Calculated properties

TiCrAs<sub>2</sub> (titanium chromium arsenide) [Pmc2<sub>1</sub>], in the TiMoAs<sub>2</sub> lattice by PBEsol -> density of states within about 0.2 eV of the Fermi level 0.663 states/eV per atom
Ni<sub>2</sub>AuIO<sub>6</sub> [R3] by PBEsol -> density of states within about 0.2 eV of the Fermi level 0.648 states/eV per atom, spin polarisation near the Fermi level -31.50 %
MgLa<sub>3</sub>O (magnesium lanthanum oxide) [Pmmm] by r2SCAN -> density of states within about 0.2 eV of the Fermi level 0.947 states/eV per atom, shear modulus (Hill average) 24.70 GPa, Young's modulus (Hill average) 62.52 GPa, Poisson's ratio (Hill average) 0.266, longitudinal speed of sound in a polycrystal 3.745 km/s, transverse speed of sound in a polycrystal 2.116 km/s
EuNiSnGe<sub>2</sub> (europium nickel tin germanide) [I4mm] by PBEsol+SOC -> density of states within about 0.2 eV of the Fermi level 0.783 states/eV per atom, largest spin moment on one atom 6.482 μB, largest orbital moment on one atom, in size 0.313 μB
Sn<sub>5</sub>C<sub>3</sub>Ge<sub>2</sub> [P3m1] by rev-vdW-DF2 -> density of states within about 0.2 eV of the Fermi level 0.171 states/eV per atom
CoNi<sub>2</sub>Si<sub>2</sub> (cobalt nickel silicide) [I4/mmm], in the WNi<sub>2</sub>Si<sub>2</sub> lattice by rSCAN -> density of states within about 0.2 eV of the Fermi level 0.444 states/eV per atom, spin polarisation near the Fermi level -12.98 %, largest spin moment on one atom 1.934 μB
Ni2InBi [P4mm] by optPBE-vdW -> density of states within about 0.2 eV of the Fermi level 0.499 states/eV per atom, mean Fermi velocity 4.709 10⁵ m/s
TiWAl<sub>6</sub> intermetallic [C2/m], -1% [100] uniaxial strain by PBEsol -> density of states within about 0.2 eV of the Fermi level 0.236 states/eV per atom, energy relative to the unstrained cell 1.226 meV/atom, uniaxial stress, positive in tension -2.563 GPa
Zr6C [P-31m] by LDA -> density of states within about 0.2 eV of the Fermi level 1.004 states/eV per atom, shear modulus (Hill average) 44.01 GPa, Young's modulus (Hill average) 117.0 GPa, elastic constant C11 180.9 GPa, elastic constant C12 82.04 GPa, elastic constant C13 80.23 GPa
Sc<sub>4</sub>La<sub>2</sub>Sb<sub>2</sub>S [Cm], in the La<sub>2</sub>Sc<sub>4</sub>As<sub>2</sub>S lattice by r2SCAN -> density of states within about 0.2 eV of the Fermi level 0.859 states/eV per atom
orthorhombic ErB2C [Pmma] by HISS -> density of states within about 0.2 eV of the Fermi level 0.184 states/eV per atom, spin polarisation near the Fermi level 2.82 %, largest spin moment on one atom 2.981 μB
Mg7Sn [P-6m2] by r2SCAN (remark: doubtful) -> density of states within about 0.2 eV of the Fermi level 0.436 states/eV per atom